DFT results

Al2Zr6P [P-62m, no. 189] / DFT-r2SCAN / density of states within about 0.2 eV of the Fermi level: 0.880 states/eV per atom
YAl [Cmcm], (001) surface, 11.0 Å film / DFT-r2SCAN / density of states within about 0.2 eV of the Fermi level: 0.742 states/eV per atom
Ge3C [R-3m, no. 166] / DFT-PBEsol / density of states within about 0.2 eV of the Fermi level: 0.100 states/eV per atom / shear modulus (Hill average): 54.05 GPa / Young's modulus (Hill average): 135.8 GPa / elastic constant C11: 153.3 GPa / elastic constant C12: 55.65 GPa / elastic constant C13: 50.60 GPa
Au3Yb [Pmmn, no. 59] / MS-PBEl (remark: doubtful) / density of states within about 0.2 eV of the Fermi level: 0.335 states/eV per atom
ZnAgTi4, (110) thin film, approximately 8 Å thick / DFT-r2SCAN / density of states within about 0.2 eV of the Fermi level: 1.411 states/eV per atom
RuCoCu, (10-10) film, about 9 Å thick, with Ni for the outermost Cu / DFT-r2SCAN / density of states within about 0.2 eV of the Fermi level: 0.888 states/eV per atom / spin polarisation near the Fermi level: -26.55 % / largest spin moment on one atom: 2.120 μB
(100)-oriented In5Ni6Mg surface [C2/m, no. 12], film thickness 13.1 Å / DFT-r2SCAN / density of states within about 0.2 eV of the Fermi level: 0.583 states/eV per atom
(100)-oriented In5As2Sb3 surface [C2/m, no. 12], film thickness 11.9 Å / HSE12s (remark: doubtful: the cells may differ in a second way, such as a distortion that only some of them made, so their differences needn't come from the stated change) / density of states within about 0.2 eV of the Fermi level: 0.279 states/eV per atom